DFT results

Crystal & Symmetry & Functional & Formation energy from the elements [eV atom⁻¹] \\
\hline
Sn₄GeSi₃ & #8 & r2SCAN & 0.14 \\